{"compound": "TiWCSi", "space_group": "R3m", "method": "PBEsol+DMFT", "largest long-lived d-shell local moment in the paramagnetic state [Bohr magnetons]": 0.119, "max. instantaneous d moment [Bohr magnetons]": 1.569, "effective mass enhancement": 1.066}
{"compound": "FeNi2Ga", "space_group": "P4/mmm", "method": "PBEsol+DMFT", "largest long-lived d-shell local moment in the paramagnetic state [Bohr magnetons]": 2.102, "max. instantaneous d moment [Bohr magnetons]": 2.444}
{"compound": "Na₂ZnMnCl₆", "space_group": "R3", "system": "fixed Na₂CdMnCl₆ cell", "method": "PBEsol+DMFT", "largest long-lived d-shell local moment in the paramagnetic state [Bohr magnetons]": 4.867, "max. instantaneous d moment [Bohr magnetons]": 4.880}
{"compound": "HfMnIrRh", "space_group": "F4̄3m", "method": "PBEsol+DMFT", "largest long-lived d-shell local moment in the paramagnetic state [Bohr magnetons]": 4.012, "max. instantaneous d moment [Bohr magnetons]": 4.105}
{"compound": "TaNb₂TiCo₈", "space_group": "P3m1", "method": "PBEsol+DMFT", "largest long-lived d-shell local moment in the paramagnetic state [Bohr magnetons]": 0.392, "max. instantaneous d moment [Bohr magnetons]": 1.770, "effective mass enhancement": 1.488}
{"compound": "RuFeNi₄", "space_group": "Pmmm", "method": "PBEsol+DMFT", "largest long-lived d-shell local moment in the paramagnetic state [Bohr magnetons]": 2.365, "max. instantaneous d moment [Bohr magnetons]": 2.656}
{"compound": "Mn₂IrCo₂PdGa₂", "space_group": "P4̄m2", "method": "PBEsol+DMFT", "largest long-lived d-shell local moment in the paramagnetic state [Bohr magnetons]": 3.674, "max. instantaneous d moment [Bohr magnetons]": 3.816}
{"compound": "Sc2Ni2Zn", "space_group": "Immm", "method": "PBEsol+DMFT", "largest long-lived d-shell local moment in the paramagnetic state [Bohr magnetons]": 0.015, "max. instantaneous d moment [Bohr magnetons]": 0.987, "effective mass enhancement": 1.080}